Computed values

[r2SCAN] monoclinic calcium hafnium zirconium antimonide Ca₂HfZrSb₄ (#10), neutral Zr-on-Hf antisite defect, 32-atom cell, from the pure elements: E_form = -0.3 eV
[HSE06] Pt2STe3, sheet: ionization potential = 5.0 eV